Calculated properties

TiNbC (P3m1), (11-20) surface, 6.1 Å thin film; GGA-PBEsol; computed band gap: 0.00 eV
scandium oxysulphide (P63/mmc), point defect Hf_Sc, on 1 of 12 sublattice sites; HSE06 hybrid DFT (remark: doubtful); net spin moment of the cell: 0.000 μB; largest spin moment on one atom: 0.000 μB
magnesium chromate(VI) (Cmcm), neutral point defect Mg_Cr, calculated in a cell of 36 atoms; GGA-PBEsol; net spin moment of the cell: 2 μB; largest spin moment on one atom: 0.313 μB
anatase-type zirconium(IV) oxide, (100) surface, 4.0 Å thin film; GGA-PBE; computed band gap: 4.03 eV [experiment: bulk ZrO2 (phase not stated): band gap 5.8 eV]